Calculated properties

V(Pr) in PrHo3S6 [P21/m, no. 11] (at the chemical potential limit most favorable to the defect) was studied in r2SCAN with HSE06 band edges (remark: further charges may be stable), where its formation energy with Fermi level at valence band top (charge +1) equals 1.70 eV, its formation energy with Fermi level at valence band top (charge -1) equals 2.95 eV and its formation energy with Fermi level at valence band top (charge -3) equals 4.86 eV.